Calculations on an In atom (with a share of the trapped electrons; neighbours O at 2.20, 2.25, 2.26 and 2.35 Å; nearest metal Zn at 2.76 Å; 1.75 Å from the defect) at an O vacancy (charge 0; the missing O was bonded to 1 In, 1 Ga and 1 Zn; nearest metals In at 1.8 Å, Zn at 1.9 Å, Ga at 2.3 Å, In at 2.9 Å and In at 3.5 Å) in amorphous InGaZnO4 with LAK on r2SCAN geometries (remark: such values missed their lab check, which had only other elements; a learned potential made the glass) yield a quadrupole coupling C_Q of ¹¹⁵In of -250 MHz and a field-gradient asymmetry η of 0.28.